PBE0@PBE gives the (100) face of anatase hafnium(IV) oxide (4.0 Å thick film) an electron affinity of 2.0 eV. Measurements on HfO2 (phase not stated) find an electron affinity of 2.5 eV.
LDA gives a two-dimensional structure of CdI2-type germanium(II) iodide (P-3m1, no. 164) (thickness of 2 layers) an electron affinity of 4.2 eV.
r²SCAN+D4 gives the (010) face of Mg2 Te5 Zn3 (R3m, no. 160) (8.7 Å thick film) an electron affinity of 3.0 eV.
PBE+D3(BJ) gives a neutral missing S atom (v_S) (3-fold site) in a sheet of S3 Sb4 Te3 (20-site supercell) an electron affinity of 4.5 eV.